Simulation summary

MACE-MPA-0 (machine-learned potential) run on PtNi2 intermetallic (space group C2/m), (100)-oriented surface, 7.7 Å thin film finished: surface energy per unit area = 2.26 J/m^2
DFT-HSE06 run on LaPdIn4 intermetallic (space group Cmcm), (110)-oriented surface, 8.8 Å thin film (remark: doubtful: it includes the strain energy of another functional's geometry) finished: surface energy per unit area = 0.96 J/m^2
DFT-r2SCAN run on manganese germanide Mn2Ge (space group P-62m), (10-10)-oriented surface, 16.7 Å thin film finished: surface energy per unit area = 1.59 J/m^2
DFT-HSE06 run on lithium europium oxide LiEuO2 (space group Pnma), (100)-oriented surface, 5.6 Å thin film (remark: doubtful: it includes the strain energy of another functional's geometry) finished: surface energy per unit area = 1.09 J/m^2
PET-OMat-S (machine-learned potential) run on AgBi2S3Cl (space group P21/m), (010)-oriented surface, 7.9 Å thin film finished: surface energy per unit area = 0.24 J/m^2
DFT (LDA) run on Ga (space group Cmcm), (110)-oriented surface, 15.7 Å thin film (remark: doubtful: it includes the strain energy of another functional's geometry) finished: surface energy per unit area = 0.62 J/m^2; vs expt.: Ga (Cmce): mean surface energy 0.767 J/m² (283 to 293 K)
DFT-HSE06 run on NbPtGe (space group P-6m2), (11-20) surface, 10.8 Å film (remark: doubtful: it includes the strain energy of another functional's geometry) finished: surface energy per unit area = 1.72 J/m^2
DFT-r2SCAN run on Mn3Fe2Co intermetallic (space group Cmm2), (010)-oriented surface, 7.9 Å thin film finished: surface energy per unit area = 1.70 J/m^2
r2SCAN+D3(BJ) run on Mg5Rh6Sn (space group Cmmm), (010) surface, 19.7 Å film finished: surface energy per unit area = 2.16 J/m^2
DFT-PBEsol run on Pt5Sn intermetallic (space group C2/m), (100)-oriented surface, 4.2 Å thin film finished: surface energy per unit area = 2.19 J/m^2
DFT-r2SCAN run on rubidium chromium selenide RbCrSe2 (space group R-3m), (11-20)-oriented surface, 5.7 Å thin film finished: surface energy per unit area = 0.51 J/m^2
DFT-PBEsol run on GeSiO4 (space group P-421m), (001) surface, 16.7 Å film finished: surface energy per unit area = 2.60 J/m^2
rev-vdW-DF2 run on HfTi2Ga2 (space group P4/mbm), (100) surface, 7.2 Å film (remark: doubtful: it includes the strain energy of another functional's geometry) finished: surface energy per unit area = 2.23 J/m^2
r2SCAN+rVV10 run on Ti5CN4 (space group I4/mmm), (110)-oriented surface, 8.4 Å thin film finished: surface energy per unit area = 1.83 J/m^2
DFT-r2SCAN run on YZr5In6 (space group Immm), (001) surface, 20.0 Å film finished: surface energy per unit area = 1.39 J/m^2
DFT-r2SCAN run on CaRuGa2 intermetallic (space group Pnma), (100)-oriented surface, 11.0 Å thin film finished: surface energy per unit area = 1.35 J/m^2
MACE-MPA-0 (machine-learned potential) run on MgH2OCl2 (space group Pnma), (100)-oriented surface, 8.8 Å thin film finished: surface energy per unit area = 0.16 J/m^2
r2SCAN+D3(BJ)-ATM run on titanium indium nitride Ti6In2N (space group P-3m1), (10-10)-oriented surface, 5.1 Å thin film finished: surface energy per unit area = 1.93 J/m^2
DFT-PBEsol run on Ga2O3 (space group Pbcn), (100) surface, 14.7 Å film (remark: doubtful: the cell isn't fully relaxed) finished: surface energy per unit area = 1.23 J/m^2
GAM run on RuRh3 (space group P63/mmc), (0001) surface, 4.3 Å film (remark: doubtful: it includes the strain energy of another functional's geometry) finished: surface energy per unit area = 2.06 J/m^2
PET-OMat-S (machine-learned potential) run on palladium zinc silicide Pd6ZnSi (space group I4/mmm), (100)-oriented surface, 6.1 Å thin film finished: surface energy per unit area = 1.23 J/m^2
DFT-r2SCAN run on Mg5La6Ag (space group Cmmm), (100) surface, 8.2 Å film finished: surface energy per unit area = 0.81 J/m^2
r2SCAN+SOC run on BeZn4Se3Te2 (space group Imm2), (100)-oriented surface, 6.1 Å thin film (remark: doubtful: it includes the strain energy of another functional's geometry) finished: surface energy per unit area = 0.39 J/m^2
DFT-r2SCAN run on Pd4CuSn intermetallic (space group C2/m), (010)-oriented surface, 4.3 Å thin film finished: surface energy per unit area = 1.58 J/m^2